First-principles data

Formula  Symmetry  Case  Functional  Remark  Result
tantalum pentoxide (Ta₂O₅)  #8  under uniaxial strain of +3% in the [001] direction  PBE  -  longest Ta–neighbour distance in the first coordination sphere 2.294 Å; mean transverse normal strain -0.686 %
weberite-type Y₃TaO₇  #20  (001) biaxial strain, ε = -3%  PBEsol  -  longest Ta–neighbour distance in the first coordination sphere 2.002 Å; strain component in the direction normal to (001) 2.283 %
TaTi3Si2Ge2  Pmmm  -3% biaxial strain in the (100) plane  PBE  -  longest Ta–neighbour distance in the first coordination sphere 2.911 Å; strain component in the direction normal to (100) 3.021 %
TaNO  #12  (001) biaxial strain, ε = +2%  PBEsol  -  longest Ta–neighbour distance in the first coordination sphere 2.391 Å; strain component in the direction normal to (001) -1.058 %
Hf₂ZrTaO₈  #25  (001) biaxial strain, ε = +0.5%  PBE  -  longest Ta–neighbour distance in the first coordination sphere 2.054 Å; strain component in the direction normal to (001) -0.224 %
Al₂TaNbO₈  #8  (001) biaxial strain, ε = +1.2%  PBEsol  -  longest Ta–neighbour distance in the first coordination sphere 2.245 Å; strain component in the direction normal to (001) -0.667 %
TaNb₃Co₁₂  #25  -  PBEsol  -  longest Ta–neighbour distance in the first coordination sphere 2.572 Å
TaWO₄  #65  (001) biaxial strain, ε = +1%  PBE  -  longest Ta–neighbour distance in the first coordination sphere 2.085 Å; strain component in the direction normal to (001) -0.716 %
TiTaAl₂  #12  under uniaxial strain of -0.75% in the [010] direction  r2SCAN  -  longest Ta–neighbour distance in the first coordination sphere 2.873 Å
ZrTaTi₂Si₄  #25  -  PBEsol  -  longest Ta–neighbour distance in the first coordination sphere 2.927 Å
TiTaNb2Ru4  Amm2  at 2 GPa  r2SCAN  -  longest Ta–neighbour distance in the first coordination sphere 3.292 Å; volume change -0.792 %
Ti₂Ta₂NbVC₆  #38  under uniaxial strain of -3% in the [001] direction  r2SCAN  -  longest Ta–neighbour distance in the first coordination sphere 2.211 Å; mean transverse normal strain 0.569 %
TaNbO₅  #6  pressure: 12 GPa  LDA  doubtful  longest Ta–neighbour distance in the first coordination sphere 2.053 Å
Ta₃VO₈  #10  (001) biaxial strain, ε = -2%  PBE  -  longest Ta–neighbour distance in the first coordination sphere 2.126 Å; strain component in the direction normal to (001) 2.292 %
TaNb₃P₄  #25  (010) biaxial strain, ε = -1.2%  r2SCAN  -  longest Ta–neighbour distance in the first coordination sphere 2.532 Å; strain component in the direction normal to (010) 0.961 %
Ba₂Ta₂O₇  #74  (010) biaxial strain, ε = +1.5%  r2SCAN  -  longest Ta–neighbour distance in the first coordination sphere 2.053 Å; strain component in the direction normal to (010) -1.355 %